Computed values

AcAgSeO6 (space group P312, no. 149) by r2SCAN meta-GGA => density ρ 6.673 g/cm^3, avg. NN distance rNN 1.923 Å, cell length a 5.315 Å, lattice parameter c 5.185 Å, average of the 6 shortest interatomic distances from the Se site 1.801 Å
Ca2VO4 (calcium vanadium oxide) (space group I-42d, no. 122), spins alternating (001) planes by DFT (PBEsol) => maximum atom-resolved spin moment 0.824 Bohr magnetons, median photon energy of the optical transitions 6.375 eV, relative energy vs. FM start 1.77 meV per V atom